DFT results

compound  space group  system  functional  remark  result
TaNbCo6  P4/mmm  +0.75% shear strain between [110] and [001]  MACE-MPA-0 (machine-learned potential)  -  energy relative to the unstrained cell 0.314 meV/atom; shear stress 1.105 GPa
Ca6As2Cl3Br3  Pmmm  -1.5% biaxial strain in the (001) plane  PET-OMat-S+D3(BJ) (machine-learned potential)  -  energy relative to the unstrained cell 4.299 meV/atom; mean in-plane stress, positive in tension -1.714 GPa
Ti3Sr2BaO9  Cmmm  under biaxial strain of +1% in the (001) plane  rigid-ion Morse (force field)  -  energy relative to the unstrained cell 1.762 meV/atom; mean in-plane stress, positive in tension 2.267 GPa
SnTiS4  Imma  uniaxially strained by -1% along [010]  DFT (PBE)  -  energy relative to the unstrained cell 0.466 meV/atom; uniaxial stress, positive in tension -0.586 GPa
Ag3Zn3Sn2  Pm  +1% biaxial strain in the (010) plane, other dimensions held  MACE-MPA-0 (machine-learned potential)  -  energy relative to the unstrained cell 1.274 meV/atom; mean in-plane stress, positive in tension 1.010 GPa
MoZrLi2O4  P-6m2  under biaxial strain of +1.5% in the (0001) plane  MACE-MPA-0 (machine-learned potential)  -  energy relative to the unstrained cell 5.081 meV/atom; mean in-plane stress, positive in tension 5.024 GPa
CSi3  P-4m2  [100]–[001] shear strain: +0.75%  Tersoff (force field)  doubtful: it relaxed to a cell whose proportions differ from the given one's by over 8%  energy relative to the unstrained cell 0.278 meV/atom; shear stress 0.833 GPa
WMo3N4  P-6m2  +1% uniaxial strain along [1-100]  SevenNet-0 (machine-learned potential)  -  energy relative to the unstrained cell 0.856 meV/atom; uniaxial stress, positive in tension 2.662 GPa
InSc2Y2N5  I4/mmm  under biaxial strain of -0.5% in the (001) plane  DFT (PBE)  -  energy relative to the unstrained cell 0.799 meV/atom; mean in-plane stress, positive in tension -1.800 GPa
MnCoNi2  Pmmm  +0.75% uniaxial strain along [010]  MEAM (force field)  -  energy relative to the unstrained cell 0.266 meV/atom; uniaxial stress, positive in tension 1.015 GPa
GeF2  Pnma  under biaxial strain of -1.5% in the (010) plane  DFT-LDA  -  energy relative to the unstrained cell 0.964 meV/atom; mean in-plane stress, positive in tension -0.765 GPa
cubic ScN  -  under biaxial strain of +2% in the (111) plane  DFT (PBEsol)  -  energy relative to the unstrained cell 13.32 meV/atom; mean in-plane stress, positive in tension 9.223 GPa
Li8SiO6  P63cm  +3% shear strain between [11-20] and [1-100]  PET-OMAD-S+D3(BJ) (machine-learned potential)  -  energy relative to the unstrained cell 1.376 meV/atom; shear stress 1.716 GPa
TlCsF3  Fm-3m  under biaxial strain of -1% in the (001) plane  DFT-LDA  -  energy relative to the unstrained cell 1.878 meV/atom; mean in-plane stress, positive in tension -1.114 GPa
InPO4  Pnma  uniaxially strained by -1.2% along [010]  r2SCAN meta-GGA  -  energy relative to the unstrained cell 0.952 meV/atom; uniaxial stress, positive in tension -1.670 GPa
alpha-Ga2O3  -  uniaxially strained by -2.4% along [11-20]  DFT (PBEsol)  -  energy relative to the unstrained cell 5.228 meV/atom; uniaxial stress, positive in tension -6.372 GPa
SnTiBa2O6  Pmm2  under biaxial strain of -1% in the (001) plane  rigid-ion Morse (force field)  doubtful  energy relative to the unstrained cell 2.264 meV/atom; mean in-plane stress, positive in tension -2.760 GPa
ordered In0.5Ga0.5P0.5As0.5  P3m1  uniaxially strained by -1% along [0001]  PET-MAD-S 1.6 (machine-learned potential)  -  energy relative to the unstrained cell 1.048 meV/atom; uniaxial stress, positive in tension -1.354 GPa
ordered Mg0.5Zn0.5GeO3  R3  under biaxial strain of -1% in the (0001) plane  rigid-ion Morse (force field)  -  energy relative to the unstrained cell 3.012 meV/atom; mean in-plane stress, positive in tension -4.965 GPa
MnPtTe2  P-3m1  +1.5% uniaxial strain along [11-20]  MACE-MPA-0 (machine-learned potential)  -  energy relative to the unstrained cell -0.179 meV/atom; uniaxial stress, positive in tension 0.042 GPa
TiWNb2O8  Pm  +1.6% biaxial strain parallel to (001), zero out-of-plane strain  r2SCAN meta-GGA  doubtful  energy relative to the unstrained cell 8.743 meV/atom
Al2B3N5  C2  under biaxial strain of +3% in the (001) plane  PET-OMAD-S (machine-learned potential)  -  energy relative to the unstrained cell 22.83 meV/atom; mean in-plane stress, positive in tension 15.51 GPa
GeSi2N4  P2_1/m  under biaxial strain of -1% in the (001) plane  GFN1-xTB (tight binding)  -  energy relative to the unstrained cell 2.267 meV/atom; mean in-plane stress, positive in tension -3.098 GPa
TaY3O7  Cmcm  under biaxial strain of -1% in the (001) plane  PET-OMat-S (machine-learned potential)  -  energy relative to the unstrained cell 2.360 meV/atom; mean in-plane stress, positive in tension -2.859 GPa
NiAs-type CuSn  P6_3/mmc  uniaxially strained by +1.5% along [0001]  DFT (PBEsol)  doubtful  energy relative to the unstrained cell 2.385 meV/atom
WTe2  -  2D sheet, ε_biax = -1.5% in plane  Stillinger-Weber (force field)  -  energy relative to the unstrained cell 5.513 meV/atom; mean in-plane stress, positive in tension -1.644 N/m
ordered Hf0.5Zr0.25Ti0.25Se2  P-3m1  under biaxial strain of +1.2% in the (0001) plane  r2SCAN+D3(BJ)  -  energy relative to the unstrained cell 2.952 meV/atom; mean in-plane stress, positive in tension 1.671 GPa
RbRu2Ge2  Fddd  -1% biaxial strain in the (100) plane  PET-MAD-S 1.6 (machine-learned potential)  -  energy relative to the unstrained cell 1.896 meV/atom; mean in-plane stress, positive in tension -1.391 GPa
W2Mo2Se7Te  Pm  -1% biaxial strain in the (001) plane  PET-OMAD-S+D3(BJ) (machine-learned potential)  -  energy relative to the unstrained cell 2.883 meV/atom; mean in-plane stress, positive in tension -2.410 GPa
Ag3In2Sn  P4/mmm  +0.75% uniaxial strain along [100]  MACE-MPA-0 (machine-learned potential)  -  energy relative to the unstrained cell 0.084 meV/atom; uniaxial stress, positive in tension 0.164 GPa
Ti3C2Si MAX phase  -  under biaxial strain of +0.75% in the (11-20) plane  PET-MAD-S 1.6 (machine-learned potential)  -  energy relative to the unstrained cell 1.547 meV/atom; mean in-plane stress, positive in tension 2.678 GPa
Ti2N2O  Cmc21  -2% uniaxial strain along [001]  SevenNet-0 (machine-learned potential)  -  energy relative to the unstrained cell 1.141 meV/atom; uniaxial stress, positive in tension -1.060 GPa